Computed values

GGA-PBEsol gives BaVF<sub>6</sub>(11-20) (space group R-3m) (thickness t = 7.4 Å) a surface energy of 0.16 J/m2.